{"formula": "reaction N2H4* → 2 NH2* on Ru(0001) precovered with 1.3 (EtCp) per nm²", "case": "in-plane cell area 1.59 nm²", "xc": "harmonic transition-state theory on RPBE//rev-vdW-DF2", "log10 of the forward rate constant in s⁻¹ (200 °C)": 9.1, "log10 of the forward rate constant in s⁻¹ (300 °C)": 9.8, "log10 of the forward rate constant in s⁻¹ (400 °C)": 10.3, "log10 of the backward rate constant in s⁻¹ (300 °C, per site at unit coverages)": -9.1}
{"formula": "cyclo[CCH2CH(O)CHCHCH]* → cyclo[CCHCH(O)CHCHCH]* + H* on Mo(110)", "xc": "harmonic transition-state theory on optB88-vdW//rev-vdW-DF2", "remark": "the same calculation in rev-vdW-DF2 missed its lab check on barriers", "log10 of the forward rate constant in s⁻¹ (200 °C)": 8.8, "log10 of the forward rate constant in s⁻¹ (300 °C)": 9.6, "log10 of the forward rate constant in s⁻¹ (400 °C)": 10.2, "log10 of the backward rate constant in s⁻¹ (300 °C, per site at unit coverages)": 6.2}